1. Mo₃Ag (Pm-3m, #221): DFT (LDA) lowest optical phonon frequency at Γ (imaginary shown as negative) 159.8 1/cm
2. MgZn3O4 (P3m1), +1.5% uniaxial strain along [0001]: DFT-PBEsol lowest optical phonon frequency at Γ (imaginary shown as negative) 77.14 1/cm
3. Hg₂PCl (R3m, #160): MACE-MPA-0 (machine-learned potential) lowest optical phonon frequency at Γ (imaginary shown as negative) -25.95 1/cm
4. Sn₂PbBaO₆ (Amm2, #38), +0.5% biaxial strain in the (001) plane: PET-OMAD-S+D3(BJ) (machine-learned potential) lowest optical phonon frequency at Γ (imaginary shown as negative) -40.62 1/cm
5. ordered Hf₀.₅Ti₀.₅B₂ (P6/mmm, #191), +2.4% uniaxial strain along [0001]: MACE-MPA-0 (machine-learned potential) lowest optical phonon frequency at Γ (imaginary shown as negative) 188.1 1/cm
6. ScYN₂ (P4/mmm, #123), -0.8% uniaxial strain along [110]: PET-MAD-S 1.6 (machine-learned potential) lowest optical phonon frequency at Γ (imaginary shown as negative) -43.39 1/cm
7. Bi₃AlGa₂ (P-3m1, #164): PET-OMAD-S (machine-learned potential) lowest optical phonon frequency at Γ (imaginary shown as negative) 21.67 1/cm
8. W2TeSe3, sheet: DFT-r2SCAN lowest optical phonon frequency at Γ (imaginary shown as negative) 89.94 1/cm
9. RuLiN (P6₃mc, #186), +2.4% biaxial strain in the (0001) plane, other dimensions held: DFT-PBEsol lowest optical phonon frequency at Γ (imaginary shown as negative) 49.90 1/cm
10. Al₆NP₅ (C222, #21): GFN1-xTB (tight binding) lowest optical phonon frequency at Γ (imaginary shown as negative) 108.6 1/cm
11. gallium monoarsenide, +1.5% biaxial strain in the (110) plane: bond-order (force field) lowest optical phonon frequency at Γ (imaginary shown as negative) 297.5 1/cm
12. Ge₂Sc₂Te₅ (Cm, #8): PET-OMat-S (machine-learned potential) lowest optical phonon frequency at Γ (imaginary shown as negative) -36.72 1/cm
13. Cd₃Se₂Te (Cmc2₁, #36), -1.2% uniaxial strain along [100]: DFT-PBEsol lowest optical phonon frequency at Γ (imaginary shown as negative) 30.35 1/cm
14. palmierite-type strontium orthovanadate: DFT-PBEsol lowest optical phonon frequency at Γ (imaginary shown as negative) -77.80 1/cm, mean electronic dielectric constant ε_∞ 3.917, isotropically averaged refractive index n(λ → ∞) 1.979, birefringence (n_e − n_o) 0.013
15. Ga₅CoY (P4/mmm, #123): PET-MAD-S 1.6 (machine-learned potential) lowest optical phonon frequency at Γ (imaginary shown as negative) 83.80 1/cm
16. Nb₂CN (R-3m, #166), +0.8% uniaxial strain along [0001]: PET-MAD-S 1.6 (machine-learned potential) lowest optical phonon frequency at Γ (imaginary shown as negative) 155.8 1/cm